First-principles data

the gas-phase reaction Al(C2H5)2Br → Al(C2H5)(CH2)Br + CH3 was studied in PBE0-D3(BJ) (remark: not checked against measurements), where its ΔH_rxn at 298 K equals 340.6 kJ mol⁻¹ and its ΔrS at 298 K, 1 bar equals 171 J/(mol K). the gas-phase reaction AsH2(NEtMe) → AsH + HNEtMe was studied in ωB97M(2)//PBE0-D3(BJ) (remark: not checked against measurements), where its heat of reaction at 298 K (ΔH, negative if exothermic) equals 128.8 kJ mol⁻¹. Within r2SCAN-D4//ωB97X-D3(BJ), the gas-phase reaction WF6 + cyclo[CH2SiH2CH2SiH2] → W(CH2SiH2CH2SiH2F)F5 (second reactant: a molecular model of a carbosilane ring of two Si; surface modeled: a low-k organosilicate) (remark: not checked against measurements) is found to have a heat of reaction ΔH at 298 K of -59.4 kJ mol⁻¹. the gas-phase reaction SiH3Me + HF → SiH3F + CH4 was studied in r2SCAN-D4//PBE0-D3(BJ), where its heat of reaction at 298 K (ΔH, negative if exothermic) equals -129.5 kJ mol⁻¹. the gas-phase reaction Al(Me-amd)I2 → Al(Me-amd)I + I (Me-amd: N,N'-dimethylacetamidinate) was studied in ωB97M(2)//PBE0-D3(BJ) (remark: not checked against measurements), where its ΔH_rxn at 298 K equals 365.2 kJ mol⁻¹. the gas-phase reaction Al(CH3CH(CH2)CH3)2(acac) → Al(CH3CH(CH2)CH3)2 + acac (acac: acetylacetonate) was studied in ωB97M-V//PBE0-D3(BJ) (remark: not checked against measurements), where its ΔH_rxn at 298 K equals 586.8 kJ mol⁻¹. Within CCSD(T)//ωB97X-D3(BJ), the gas-phase protolysis ScBr3 + HI → ScBr2I + HBr (remark: the same calculation in ωB97M-V missed its lab check on transition metals' reaction enthalpies) is found to have a heat of reaction ΔH at 298 K of 11.3 kJ mol⁻¹. the gas-phase oxidative addition of NH3 to RhH(CO)3 to form RhH2(NH2)(CO)3 was studied in r2SCAN-D4//ωB97X-D3(BJ) (remark: the same calculation in ωB97M-V missed its lab check on transition metals' reaction enthalpies), where its heat of reaction ΔH at 298 K equals 75.2 kJ mol⁻¹.